Computed values

- Ba3MgTaNbO9 in P3m1: DFT (r2SCAN) density 6.89 g/cm³, energy above competing phases 0 meV/atom, cohesive energy 6.45 eV/atom
- ScInTe2 in R-3m, (10-17) surface: r²SCAN+rVV10 surface energy 0.4 J/m2